Relaxed structures from a DFT study of interstitial H in amorphous In-Ga oxide (In:Ga = 2:1)

They can include metastable forms and reference structures, such as a clean host or a free molecule. Learned potentials proposed many of the starting structures, and made any amorphous part.

A periodic cell (Ga24HIn48O108, charge +1), relaxed in r2SCAN:
181
Lattice="13.109 0 0 0 13.109 0 0 0 13.109" pbc="T T T"
O 8.251 8.361 0.005
In 10.451 1.16 0.102
O 5.687 6.754 0.064
O 6.312 0.96 0.18
O 1.602 9.835 0.231
In 3.699 10.254 0.21
In 0.277 11.406 0.449
O 8.908 12.683 0.496
In 4.278 0.932 0.614
O 1.008 5.053 0.57
O 4.229 3.084 0.805
O 7.119 4.271 0.825
O 8.781 2.181 0.852
Ga 10.546 9.162 0.906
O 3.464 12.179 0.933
O 1.049 2.105 1.008
O 11.408 7.5 0.974
O 10.848 4.67 1.087
In 7.076 9.747 1.177
In 0.55 7.21 1.387
In 12.773 3.806 1.534
O 11.906 10.279 1.637
In 2.741 4.619 1.696
O 4.887 9.47 1.704
In 9.035 3.984 1.841
O 9.181 10.102 1.827
In 7.498 0.508 1.891
Ga 5.727 3.724 1.933
In 4.793 7.327 1.889
O 2.656 6.842 1.967
O 6.477 11.688 2.023
In 10.35 11.914 2.004
O 8.858 6.102 2.119
O 11.288 0.673 2.159
O 0.92 12.309 2.229
O 4.635 5.139 2.431
Ga 10.796 6.435 2.487
O 6.744 7.902 2.539
Ga 2.714 12.447 2.606
In 0.235 1.146 2.659
O 12.67 5.813 2.675
O 3.665 0.93 2.819
O 6.31 2.259 2.993
O 0.793 8.559 2.963
O 1.618 3.657 3.145
O 12.098 2.9 3.333
O 10.383 8.232 3.328
O 8.887 0.051 3.442
Ga 7.635 6.617 3.462
In 5.463 10.808 3.627
O 9.21 3.177 3.677
In 12.531 9.871 3.662
O 6.688 5.004 3.771
Ga 9.389 9.773 3.778
O 3.356 11.181 3.769
In 10.433 1.581 3.946
In 2.225 7.428 3.943
O 10.788 11.035 4.043
O 7.671 10.435 4.203
O 10.664 5.732 4.283
O 4.295 7.134 4.307
Ga 4.883 5.347 4.421
O 1.113 0.998 4.512
In 4.912 1.29 4.474
In 12.52 4.681 4.506
Ga 2.152 2.705 4.669
In 7.526 3.301 4.748
O 3.851 3.875 4.818
O 0.572 11.287 4.887
O 5.834 12.559 4.988
O 7.849 7.167 5.212
Ga 2.305 10.745 5.226
O 1.18 6.239 5.288
In 8.006 12.38 5.254
In 10.358 7.439 5.371
O 2.414 8.907 5.507
O 5.266 9.714 5.541
O 11.538 0.897 5.589
O 12.154 8.743 5.591
O 9.467 9.318 5.72
Ga 0.087 12.953 5.736
O 0.884 3.582 5.79
O 8.719 1.36 5.946
O 3.345 1.729 5.894
O 6.086 2.386 5.918
In 7.361 9.216 5.96
O 11.355 3.863 6.171
O 8.033 4.556 6.344
O 5.306 5.668 6.299
In 4.413 7.926 6.377
In 11.171 10.459 6.447
In 0.788 8.019 6.627
O 2.998 11.601 6.71
O 9.664 11.931 6.664
Ga 7.072 6.092 6.751
In 4.391 3.523 6.887
Ga 1.294 5.05 6.853
Ga 10.145 0.573 6.984
O 7.233 11.142 6.997
In 5.171 11.501 6.989
In 12.564 2.502 7.084
O 0.82 0.881 7.244
O 12.353 11.982 7.175
In 9.855 4.603 7.301
O 9.811 6.813 7.275
O 6.494 7.905 7.391
In 2.876 0.491 7.576
In 7.376 2.018 7.606
O 0.108 6.309 7.561
O 2.924 4.868 7.679
O 0.666 9.69 7.809
O 3.032 7.706 7.939
O 5.008 0.331 7.971
O 11.191 1.349 8.313
O 10.48 9.67 8.421
O 8.538 0.382 8.484
O 5.774 3.197 8.502
O 0.449 3.831 8.475
O 8.75 3.255 8.648
O 4.537 10.22 8.579
In 8.69 11.291 8.565
O 7.139 5.833 8.748
Ga 10.166 7.833 8.737
In 2.49 10.235 8.7
O 3.152 2.221 8.864
Ga 3.048 6.188 8.993
In 12.965 12.989 8.957
O 10.678 5.104 9.152
Ga 6.979 7.781 9.228
O 2.097 12.333 9.311
In 12.664 5.609 9.409
Ga 1.572 2.842 9.548
In 12.512 9.611 9.469
O 7.45 9.766 9.495
H 6.628 12.674 9.535
Ga 6.019 4.598 9.77
O 11.731 7.664 9.821
In 4.943 1.358 9.861
In 9.596 1.779 9.889
O 8.784 7.582 9.957
O 0.441 1.506 10.112
O 4.467 5.642 10.108
O 1.566 6.104 10.115
O 12.12 11.5 10.141
In 8.924 5.197 10.206
O 1.312 9.53 10.348
O 6.045 12.489 10.289
In 5.504 10.242 10.45
O 5.743 8.053 10.568
O 9.154 11.449 10.758
O 7.801 1.326 10.981
O 5.494 3.043 11.05
Ga 2.631 12.518 11.129
O 10.772 0.71 11.176
O 1.757 3.509 11.317
O 7.162 4.957 11.28
In 8.584 9.411 11.338
Ga 10.842 11.976 11.346
O 9.547 3.41 11.407
O 3.767 11.069 11.383
O 12.349 5.264 11.518
O 3.622 0.981 11.575
Ga 4.608 6.91 11.68
In 3.768 3.666 11.895
Ga 1.34 5.495 11.89
In 11.419 7.254 11.934
Ga 1.744 8.7 11.867
In 7.487 12.613 11.979
O 9.708 5.972 12.098
O 3.524 8.36 12.13
O 10.663 9.292 12.118
In 0.531 1.676 12.168
O 1.127 12.737 12.155
In 7.42 2.874 12.273
Ga 10.9 4.299 12.311
O 6.808 10.582 12.251
O 0.573 7.367 12.38
O 3.246 5.579 12.469
O 11.888 2.709 12.852
In 7.738 6.339 13.105
O 11.485 12.194 13.065

A periodic cell (Ga24HIn48O108, charge +1), relaxed in HSE06:
181
Lattice="13.109 0 0 0 13.109 0 0 0 13.109" pbc="T T T"
O 5.673 6.703 0.03
In 10.412 1.133 0.059
O 6.308 0.948 0.237
O 1.607 9.871 0.207
In 3.701 10.252 0.181
In 0.278 11.422 0.452
O 8.909 12.674 0.536
In 4.28 0.933 0.605
O 1.011 5.042 0.588
O 4.231 3.083 0.794
O 7.138 4.281 0.833
O 8.798 2.187 0.873
Ga 10.599 9.176 0.917
O 3.496 12.173 0.912
O 1.006 2.11 0.995
O 10.843 4.631 1.037
O 11.408 7.493 1.009
In 7.069 9.733 1.162
In 0.536 7.156 1.422
In 12.751 3.791 1.5
O 4.89 9.446 1.648
In 2.738 4.613 1.712
O 11.927 10.3 1.66
In 9.056 3.989 1.843
In 4.789 7.318 1.837
O 9.198 10.064 1.824
In 7.501 0.499 1.914
Ga 5.723 3.729 1.918
O 2.652 6.837 1.983
O 6.503 11.65 2.035
In 10.35 11.898 1.996
O 11.293 0.645 2.129
O 8.893 6.094 2.166
O 0.955 12.336 2.203
O 4.631 5.142 2.418
O 6.737 7.873 2.493
In 0.24 1.146 2.646
Ga 10.791 6.472 2.551
Ga 2.746 12.436 2.579
O 12.627 5.765 2.687
O 3.7 0.91 2.804
O 6.302 2.289 3
O 0.75 8.531 2.974
O 1.63 3.632 3.136
O 12.075 2.885 3.291
O 10.402 8.243 3.376
O 8.865 0.059 3.464
Ga 7.633 6.634 3.463
In 5.486 10.825 3.645
O 9.196 3.171 3.683
In 12.527 9.88 3.694
O 3.381 11.175 3.747
O 6.676 5.035 3.772
Ga 9.396 9.787 3.791
In 10.414 1.565 3.867
In 2.248 7.484 3.937
O 10.78 11.049 4.032
O 7.687 10.45 4.227
O 10.681 5.76 4.348
O 4.298 7.157 4.31
Ga 4.878 5.379 4.412
O 1.113 1.027 4.495
In 4.916 1.299 4.466
In 12.447 4.612 4.502
Ga 2.143 2.728 4.675
In 7.506 3.35 4.729
O 3.845 3.918 4.824
O 0.6 11.307 4.856
O 5.838 12.579 4.976
O 7.832 7.196 5.207
Ga 2.328 10.768 5.212
O 1.241 6.313 5.302
In 7.995 12.391 5.288
In 10.385 7.474 5.412
O 11.555 0.869 5.472
O 2.421 8.941 5.503
O 5.272 9.72 5.543
O 12.164 8.779 5.622
O 9.468 9.336 5.736
Ga 0.103 12.964 5.69
O 0.857 3.628 5.781
O 3.35 1.765 5.875
O 6.111 2.388 5.898
O 8.746 1.274 6.012
In 7.362 9.23 5.971
O 11.327 3.799 6.189
O 8.037 4.573 6.332
O 5.316 5.684 6.293
In 4.421 7.933 6.37
In 11.145 10.441 6.531
In 0.812 8.047 6.635
Ga 7.079 6.11 6.747
O 3.001 11.642 6.683
Ga 1.331 5.113 6.792
O 9.637 11.926 6.801
Ga 10.299 0.526 6.851
In 4.416 3.559 6.858
O 7.2 11.152 6.979
In 5.15 11.519 6.997
In 12.584 2.533 7.144
O 12.318 12.026 7.121
O 0.801 0.891 7.223
In 9.846 4.597 7.298
O 9.804 6.803 7.267
O 6.502 7.915 7.394
In 2.858 0.517 7.548
In 7.377 2.011 7.588
O 0.143 6.322 7.57
O 2.914 4.843 7.677
O 0.691 9.704 7.829
O 3.051 7.676 7.915
O 4.937 0.32 7.964
O 11.155 1.315 8.274
O 10.584 9.573 8.428
O 5.763 3.204 8.474
O 0.428 3.822 8.52
O 8.761 3.227 8.626
O 4.517 10.252 8.587
In 8.558 11.387 8.609
O 8.207 0.38 8.664
O 7.142 5.835 8.749
In 2.486 10.254 8.741
Ga 10.2 7.767 8.759
O 3.122 2.198 8.88
In 12.978 12.964 8.936
Ga 3.042 6.17 8.984
O 10.662 5.168 9.131
Ga 6.975 7.783 9.229
O 2.077 12.33 9.312
In 12.674 5.608 9.411
In 12.528 9.563 9.482
O 7.441 9.788 9.496
Ga 1.56 2.829 9.572
H 6.793 12.886 9.651
In 4.898 1.338 9.841
Ga 6.015 4.588 9.752
In 9.551 1.735 9.872
O 8.777 7.6 9.947
O 11.751 7.623 9.875
O 0.426 1.482 10.102
O 4.475 5.649 10.094
O 1.571 6.079 10.122
O 12.142 11.474 10.109
In 8.924 5.19 10.207
O 6.104 12.591 10.291
O 1.318 9.477 10.352
In 5.524 10.284 10.431
O 5.727 8.079 10.548
O 9.176 11.42 10.748
O 5.487 3.012 11.029
O 10.776 0.694 11.136
Ga 2.624 12.518 11.13
O 7.931 1.303 11.17
O 1.766 3.482 11.335
O 7.163 4.918 11.261
In 8.595 9.41 11.325
Ga 10.863 11.969 11.304
O 9.56 3.419 11.353
O 3.776 11.073 11.358
O 12.343 5.247 11.519
O 3.622 0.965 11.578
Ga 4.605 6.921 11.651
In 3.78 3.661 11.891
Ga 1.349 5.483 11.902
Ga 1.73 8.68 11.894
In 11.407 7.214 11.97
In 7.456 12.607 12.045
O 9.678 5.969 12.098
O 3.509 8.343 12.143
O 10.652 9.24 12.143
In 0.512 1.661 12.158
O 6.802 10.603 12.238
O 1.128 12.743 12.161
In 7.433 2.898 12.29
Ga 10.904 4.259 12.284
O 0.571 7.347 12.422
O 3.241 5.56 12.452
O 11.867 2.66 12.822
O 11.479 12.159 13.031
In 7.725 6.34 13.081
O 8.164 8.359 13.06
